Compound & Symmetry & Case & Method & Remark & Surface energy [J/m²] \\
\hline
BeTe(11$\bar{2}$1) slab & P6$_{3}$mc, hexagonal & - & r2SCAN & may be polar & 0.58 \\
Mg$_{3}$YCaLiN$_{4}$(0001) slab & P3m1, trigonal & - & r2SCAN+rVV10 & may be polar & 1.11 \\
Sn$_{16}$PbCd$_{7}$Mg$_{8}$P$_{32}$(110) slab & P$\bar{4}$, tetragonal & - & r2SCAN & - & 0.70 \\
BiPd$_{8}$S(001) slab & I4/mmm, tetragonal & - & r2SCAN+rVV10 & - & 0.30 \\
Cu$_{3}$TaPo$_{3}$Se(10$\bar{1}$1) slab & R3m, rhombohedral & - & r2SCAN & may be polar & 0.49 \\
(110) Bi$_2$Nd$_5$Ni surface & Pbam & - & r2SCAN & - & 0.85 \\
Fe$_{3}$B$_{4}$(110) slab & Immm, orthorhombic & - & r2SCAN & - & 2.08 \\
VScO$_{3}$(0001) slab & R$\bar{3}$, rhombohedral & - & r2SCAN & - & 1.65 \\
Be3TaN3 & P-6m2 & (0001) surface & r2SCAN & may be polar & 2.30 \\
In$_{16}$PbSe$_{7}$S$_{16}$(100) slab & C2, monoclinic & - & r2SCAN & - & 0.36 \\
(100) GaGdIn$_6$Se$_{20}$ surface & P2$_1$ & - & r2SCAN+rVV10 & - & 0.27 \\
VO$_{5}$As(001) slab & Pnma, orthorhombic & - & r2SCAN+rVV10 & - & 0.73 \\
AlInRh$_{2}$(102) slab & P4/mmm, tetragonal & - & r2SCAN & - & 1.57 \\
W$_{4}$Pb$_{3}$CaO$_{16}$(001) slab & P$\bar{4}$, tetragonal & - & r2SCAN & - & 0.36 \\
GdVO4 & I41/amd & (100) surface & r2SCAN & - & 0.62 \\
Ti13Ir4Pd15N6 & Pm-3m & (100) surface & PBEsol & - & 2.10 \\
SiB$_{6}$CP$_{6}$(01$\bar{1}$5) slab & R3m, rhombohedral & - & r2SCAN+rVV10 & may be polar & 2.51 \\
La3GaN & Pm-3m & (110) surface & r2SCAN & - & 0.91 \\
SrSiAs$_{2}$(211) slab & I$\bar{4}$2d, tetragonal & - & r2SCAN & - & 0.70 \\
ThLa$_{2}$Ba$_{2}$Sb$_{3}$S$_{2}$(001) slab & I4/mmm, tetragonal & - & r2SCAN+rVV10 & - & 0.46 \\
Bi$_{2}$Ta$_{4}$Ti$_{2}$K(001) slab & I4/mmm, tetragonal & - & r2SCAN & - & 0.24 \\
UO$_{3}$(100) slab & Pm$\bar{3}$m, cubic & alternative slab cut & r2SCAN & may be polar & 1.77 \\
SrH$_{2}$F$_{4}$(110) slab & Fddd, orthorhombic & - & r2SCAN & - & 0.28 \\
Ba7Sr6Hg(O2)14 & P-1 & (032) surface & r2SCAN & - & 0.31 \\
AlPtYO$_{5}$(201) slab & Pbam, orthorhombic & - & r2SCAN & - & 1.53 \\
Ir$_{4}$ThCsGe$_{4}$(001) slab & P4/nmm, tetragonal & - & r2SCAN & - & 0.33 \\
Al$_{5}$Ru$_{8}$Ta$_{3}$(113) slab & P4/mmm, tetragonal & - & r2SCAN & - & 2.90 \\
Ga$_{15}$CuAs$_{15}$I(110) slab & Cm, monoclinic & - & r2SCAN & - & 0.56 \\
LaAlI6 & P-1 & (1-10) surface & r2SCAN & - & 0.07 \\
Al$_{2}$CuCsTe$_{4}$(312) slab & Ima2, orthorhombic & - & r2SCAN+rVV10 & - & 0.30 \\
Be$_{3}$P$_{2}$O$_{8}$(21$\bar{3}$1) slab & R3, rhombohedral & - & r2SCAN & - & 1.08 \\
La$_{4}$LiTe$_{5}$(130) slab & I4, tetragonal & - & r2SCAN+rVV10 & - & 0.54 \\